Q: What does LDA give for tetragonal Au4SbSn (P4mm)?
A: The density of electronic states g(E) within roughly 0.2 eV on either side of the Fermi level is 0.292 states/eV per atom.

Task: estimate the LDA result for tetragonal magnesium zirconium trioxide (P4mm).
Answer: reciprocal of the direction-averaged inverse hole effective mass 1.797 m_e

Task: estimate the HSE06 result for rhombohedral rubidium hexafluororuthenate(V) (R-3m).
Answer: net spin moment 0.38 μ_B/atom

Q: What does LDA give for triclinic ordered Cd0.5Hg0.5Se0.25Te0.75 (P1) (remark: doubtful: it includes the strain energy of another functional's geometry)?
A: The ΔHf is -0.21 eV/atom.